HSE06 predicts that an O vacancy with added N near the interface of amorphous SiO2 on amorphous InGaZnO4 (model 2) (6.6 Å into the amorphous InGaZnO4 from interface 1) (remark: one site in one model; the glass itself may hold the carrier; the passivant doesn't stay bonded at the defect; the defect moves or rebonds away from this site; includes a wider rearrangement of the stack; an unsure charge correction; this method missed its lab check) has a (+5/+4) charge transition level above the VBM of amorphous InGaZnO4 of 0.92 eV. r2SCAN predicts that near-interface N_O plus F in an a-Al2O3/a-InGaZnO4 stack (at a depth of 2.5 Å in amorphous InGaZnO4 from interface 1) (remark: one site in one model; a metastable level in HSE06; the glass itself may hold the carrier; includes a wider rearrangement of the stack; the same calculation in HSE06 missed its lab check) has a (+2/+1) charge transition level above the VBM of amorphous InGaZnO4 of 0.71 eV.